{"formula": "B4 zinc oxide", "case": "V_O-V_O complex, charge +2", "xc": "DFT-r2SCAN", "remark": "the vacancy's electrons may be shared out unevenly", "Q_Zn (Bader, single atom at r = 3.0 Å from the defect centre) [e]": 1.22, "Q_Zn (Bader, single atom at r = 3.4 Å from the defect centre) [e]": 1.08, "mean Bader charge on 2 O atoms at 3.5 Å from the defect centre [e]": -1.26, "Q_Zn (Bader, single atom at r = 3.9 Å from the defect centre) [e]": 1.21, "mean Bader charge on 3 O atoms at 4.2 Å from the defect centre [e]": -1.26}
{"formula": "single Zn atom on defective monolayer h-BN (free-standing, single N vacancy)", "case": "where it lands from below", "xc": "r2SCAN+rVV10", "Q_B(Zn) [e]": 0.06, "Hirshfeld spin moment of Zn [Bohr magnetons]": 0.53, "total spin moment of the cell [Bohr magnetons]": 1, "nearest-neighbor Zn–B distance [Å]": 2.22}
{"formula": "anatase TiO2(001) hydroxylated to 4.7 terminal OH groups/nm²", "case": "Zn atom (in C2H5Zn; bonded to C, and to 2 O of the surface) of the adsorbed product of the step O-H* + ZnEt2 → O-ZnEt* + C2H6, coverage 0.78 per nm²", "xc": "r2SCAN on r2SCAN+rVV10 geometries", "remark": "the real surface's full reconstruction is left out; the product may have lower forms", "net Bader charge of the zinc atom in the ground state [e]": 1.02, "final-state partial charge on Zn from Bader analysis, including the charge of the core hole [e]": 1.59, "increase in the adsorbate's Bader electron population with the core hole (an overestimate of the charge transfer)": 0.22}
{"formula": "Zn adatom on free-standing 1H-WS2 monolayer with a W monovacancy", "case": "where it lands", "xc": "r2SCAN+rVV10", "Q_B(Zn) [e]": 0.99, "Hirshfeld spin moment of Zn [Bohr magnetons]": 0.00, "total spin moment of the cell [Bohr magnetons]": 0, "nearest-neighbor Zn–S distance [Å]": 2.47, "nearest-neighbor Zn–W distance [Å]": 3.21}
{"formula": "Pt", "sg": "Fm-3m", "case": "Zn on Pt's site at the coherent twin boundary on (111)", "xc": "DFT-r2SCAN", "zinc Bader net charge at the nearest site to the fault plane [e]": 0.80, "d_NN(Zn), site closest to fault plane [Å]": 2.756, "Bader charge on Zn in the bulk-like region far from the fault [e]": 0.81, "shortest bond length of Zn in the bulk-like region away from the fault [Å]": 2.745, "relaxation volume far from the fault [Å^3]": -2.0}
{"formula": "bare Ir(111)", "case": "Zn atom (in CH3Zn; bonded to C, and to 3 Ir of the surface) of reacted ZnMe2 (split into CH3Zn (on Ir) and CH3 (on Ir)), coverage 0.98 per nm²", "xc": "r2SCAN on r2SCAN+rVV10 geometries", "remark": "other products may be lower", "net Bader charge of the zinc atom in the ground state [e]": 0.65, "final-state partial charge on Zn from Bader analysis, including the charge of the core hole [e]": 1.04, "increase in the adsorbate's Bader electron population with the core hole (an overestimate of the charge transfer)": 0.66}
{"formula": "amorphous InGaZnO4 with 6.9 OH per nm²", "case": "surface Zn atom (bonded to 3 O, and to Cl of the adsorbate; 0.8 Å below the adsorbate-free surface's top heavy atom) beside intact adsorbed Si2Cl6, coverage 0.86 per nm²", "xc": "r2SCAN on r2SCAN+rVV10 geometries", "remark": "one small patch, and a learned potential made the glass; the surface is metastable, as it has a lower form; at best metastable, as a reacted form is lower; a bond of the surface opens", "net Bader charge of the zinc atom in the ground state [e]": 1.30, "final-state partial charge on Zn from Bader analysis, including the charge of the core hole [e]": 1.88}
{"formula": "hydroxylated (0001) surface of α-Al2O3 with a bridging OH density of 15.3 nm⁻²", "case": "Zn atom (bonded to 2 C, and to O of the surface) of intact adsorbed ZnEt2, coverage 0.73 per nm²", "xc": "r2SCAN on r2SCAN+rVV10 geometries", "net Bader charge of the zinc atom in the ground state [e]": 0.88, "final-state partial charge on Zn from Bader analysis, including the charge of the core hole [e]": 1.42, "increase in the adsorbate's Bader electron population with the core hole (an overestimate of the charge transfer)": 0.13}